{"formula": "Ti2PBi", "sg": "P63/mmc", "case": "Te substituting for P, 1 in 8", "xc": "MS0", "DOS near E_F (about ±0.4 eV) [states/eV per atom]": 0.465}
{"formula": "TaNi7As2", "sg": "I4/mmm", "case": "neutral vacancy on the Ta sublattice, 50-atom host supercell, chemical potentials taken from the elemental phases", "xc": "vdW-DF2", "remark": "doubtful: it includes the strain energy of another functional's geometry", "formation enthalpy [eV]": -0.12}
{"formula": "MgScNi(110)", "sg": "P4/mmm", "case": "slab thickness = 9.0 Å", "xc": "TASK", "DOS near E_F (about ±0.2 eV) [states/eV per atom]": 0.569}
{"formula": "LaPd2Sn2(010)", "sg": "C2/m", "case": "slab thickness = 13.6 Å", "xc": "DFT (r2SCAN)", "surface energy σ [J m-2]": 1.21}
{"formula": "Y2Co3Ge(10-10)", "sg": "P63/mmc", "case": "slab thickness = 13.4 Å", "xc": "HSE12s", "magnetic moment per atom [Bohr magnetons per atom]": 0.77}
{"formula": "Sn4GeS4Se6", "sg": "Cm", "case": "2D slab, layer number N = 1", "xc": "HSE06+D3(BJ)", "valence band maximum below the vacuum level [eV]": 6.60}
{"formula": "CsRbAuP", "sg": "Ama2", "case": "neutral Cs self-interstitial, 32 atoms per supercell", "xc": "DFT (r2SCAN)", "max. displacement of host atoms [Å]": 3.357}
{"formula": "Ba3Pt7Ga2", "sg": "C2/m", "xc": "HISS", "DOS near E_F (about ±0.4 eV) [states/eV per atom]": 0.289}
{"formula": "YFBr2", "case": "2D slab", "xc": "hybrid DFT (HSE06)", "electron affinity (EA) [eV]": 3.25}
{"formula": "SrCaCu2As2", "sg": "P-3m1", "case": "Te dopant on an As site, 1-in-8 replacement", "xc": "SevenNet-0 (machine-learned potential)", "energy of substitution [eV]": -0.15}
{"formula": "Na2LiTaS4", "sg": "P-42m", "case": "W dopant on a Ta site, 1-in-4 replacement", "xc": "AM05", "calculated largest gap near E_F [eV]": 2.553, "calculated gap between the highest occupied and lowest unoccupied levels [eV]": 0.000}
{"formula": "Sc4Co2Au", "sg": "R-3m", "xc": "MS-B86bl", "DOS near E_F (about ±0.2 eV) [states/eV per atom]": 0.494}
{"formula": "RbIn5S8", "sg": "C2/m", "case": "Cl dopant on a S site (site 4 of 4), 1-in-16 replacement", "xc": "r2SCAN+SOC", "remark": "doubtful: it includes the strain energy of another functional's geometry", "energy of substitution [eV]": 0.06}
{"formula": "PtAu", "sg": "P4/nmm", "case": "neutral Au antisite on the Pt site, 36-atom supercell, Au-rich conditions", "xc": "SevenNet-l3i5 (machine-learned potential)", "formation enthalpy [eV]": 0.16}
{"formula": "Li2SrSe2", "sg": "P-3m1", "xc": "hybrid DFT (HSE06)", "lattice constant a [Å]": 4.322, "lattice parameter c [Å]": 7.131, "density [g/cm³]": 3.734, "average nearest-neighbor distance [Å]": 2.678, "shortest nearest-neighbor distance [Å]": 2.571}
{"formula": "ScZrIn", "sg": "I4mm", "xc": "DFT (r2SCAN)", "enthalpy of formation [eV/atom]": -0.36}
{"formula": "TaRh2", "sg": "Cmcm", "xc": "r2SCAN+D3(BJ)-ATM+SOC", "enthalpy of formation [eV/atom]": -0.58}
{"formula": "RbNaS", "sg": "P4/nmm", "case": "Ag dopant on a Na site, 1-in-8 replacement", "xc": "OFR2", "energy of substitution [eV]": 1.43}
{"formula": "U2N2Te", "sg": "I4/mmm", "case": "(101) surface, 11.0 Å film", "xc": "DFT-LDA", "workfunction [eV]": 2.39}
{"formula": "MgPb2Se3", "sg": "P-3m1", "case": "neutral Mg vacancy, 48-atom cell", "xc": "DFT-LDA", "calculated largest gap near E_F [eV]": 0.284, "calculated gap between the highest occupied and lowest unoccupied levels [eV]": 0.000}
{"formula": "Ca2BiSbO6", "sg": "R-3", "xc": "HISS", "calculated largest gap near E_F [eV]": 4.476, "calculated gap between the highest occupied and lowest unoccupied levels [eV]": 4.476, "polycrystalline shear modulus in the Voigt-Reuss-Hill approximation [GPa]": 70.21, "polycrystalline Young's modulus (Hill) [GPa]": 181.1, "elastic stiffness coefficient c11 [GPa]": 269.3, "elastic stiffness coefficient c12 [GPa]": 119.8}
{"formula": "Fe2Co2PtNi3", "sg": "Pmm2", "case": "neutral vacancy on the Pt sublattice, 32 atoms per supercell", "xc": "DFT (r2SCAN)", "mean radial displacement of the defect's first coordination shell (positive outward) [Å]": -0.060, "max. displacement of host atoms [Å]": 0.121}
{"formula": "CoPd5", "sg": "R32", "case": "Ru dopant on a Co site, 1-in-4 replacement", "xc": "hybrid DFT (HSE06)", "DOS near E_F (about ±0.4 eV) [states/eV per atom]": 0.571, "near-E_F spin polarization [%]": -48.17, "net magnetic moment of the simulation cell (spin only) [Bohr magnetons]": 15.76, "max. atomic spin moment m_s [Bohr magnetons]": 2.755}
{"formula": "U2Co2Al", "sg": "P4/mbm", "case": "Fe dopant on a Co site, 1-in-12 replacement", "xc": "DFT (r2SCAN)", "lattice constant a [Å]": 7.053, "lattice parameter c [Å]": 3.347, "average distance from the dopant site to its 9 nearest neighbors [Å]": 2.694, "relative change in volume per atom [%]": -0.192}
{"formula": "Pd5Au2Cu", "sg": "Pbam", "case": "neutral vacancy on the Pd sublattice (site 1 of 3), 32-atom host supercell, chemical potentials taken from the elemental phases", "xc": "optPBE-vdW", "remark": "doubtful: it includes the strain energy of another functional's geometry", "formation enthalpy [eV]": 0.93}
{"formula": "ordered GaP0.125As0.875", "sg": "Cm", "case": "Si dopant on a Ga site (site 2 of 8), 1-in-16 replacement", "xc": "rev-vdW-DF2", "remark": "doubtful: it includes the strain energy of another functional's geometry", "energy of substitution [eV]": 1.15}
{"formula": "Co5Se8", "sg": "I-4m2", "xc": "hybrid DFT (HSE06)", "DOS near E_F (about ±0.4 eV) [states/eV per atom]": 0.327}
{"formula": "Ta2WMoC4", "sg": "P3m1", "case": "neutral Ta antisite on the W site, 32 atoms per supercell", "xc": "HSE12s", "DOS near E_F (about ±0.4 eV) [states/eV per atom]": 0.437}
{"formula": "Sc5AsSe4", "sg": "Immm", "case": "neutral Se antisite on the Sc site (site 2 of 3), 30-atom host supercell, chemical potentials taken from the elemental phases", "xc": "PET-OMat-S (machine-learned potential)", "formation enthalpy [eV]": 2.03}
{"formula": "InAl5P2As4", "sg": "Pm", "xc": "r2SCAN+rVV10", "calculated largest gap near E_F [eV]": 1.313, "calculated gap between the highest occupied and lowest unoccupied levels [eV]": 1.313}
{"formula": "MgOsO4", "case": "thin (010)-oriented layer, film thickness ca. 13 Å, Miller indices {110} in the underlying tetragonal lattice, S substitution at the outermost O positions", "xc": "hybrid DFT (HSE06)", "magnetic moment per atom [Bohr magnetons per atom]": 0.12}
{"formula": "BaIr2Ga9", "sg": "P6/mmm", "xc": "DFT (r2SCAN)", "DOS near E_F (about ±0.4 eV) [states/eV per atom]": 0.176}